compound	case	functional	remark	result
(101)-oriented alpha-cristobalite SiO2 with a silanol number of 4.9 OH/nm2 (all single silanols)	reaction O-WCl5* + NH3 → O-WCl4(NH2)* + HCl (co-reactant's ligand exchange; following O-H* + WCl6 → O-WCl5* + HCl; the grafted W is bonded to one O of the surface), slab area 1.63 nm² per cell	transition-state theory on HSE06-D3(BJ)//r2SCAN+rVV10 with a ωB97M-V cluster correction	r2SCAN+rVV10 missed its lab check on barriers; this method's largest rise lies between other states	log10 reaction rate (s⁻¹ per free site, from the gas, 1 Torr, 100 °C) -3.1; log10 reaction rate (s⁻¹ per free site, from the gas, 1 Torr, 200 °C) -1.9; log10 reaction rate (s⁻¹ per free site, from the gas, 1 Torr, 300 °C) -1.1; log10 reaction rate (s⁻¹ per free site, from the gas, 1 Torr, 400 °C) -0.5; log10 surface reaction rate constant (s⁻¹, from the adsorbed state, 100 °C) -0.7; log10 surface reaction rate constant (s⁻¹, from the adsorbed state, 200 °C) 2.1
Ge(100)-(2×1), with one H on each dimer atom	reaction Ge-H* + InMe3 → Ge-Me* + InHMe2 (ligand's swap with surface hydrogen), 1.28 nm² cell	transition-state theory on RPBE//r2SCAN+rVV10	not checked against measurements	base-10 logarithm of the per-site rate (s⁻¹, per free site) of barrier crossing from the gas at 1 Torr and 100 °C -22.9; base-10 logarithm of the per-site rate (s⁻¹, per free site) of barrier crossing from the gas at 1 Torr and 200 °C -18.1; base-10 logarithm of the per-site rate (s⁻¹, per free site) of barrier crossing from the gas at 1 Torr and 300 °C -14.9; base-10 logarithm of the per-site rate (s⁻¹, per free site) of barrier crossing from the gas at 1 Torr and 400 °C -12.7